We ran SevenNet-l3i5 (machine-learned potential) on orthorhombic Sc2ZrN3 (Immm, orthorhombic) (uniaxial [010] strain of -1.5%, laterally clamped) and found that its ΔE vs. the undeformed cell is 3.695 meV per atom and its σ (uniaxial, tension positive) is -6.931 GPa.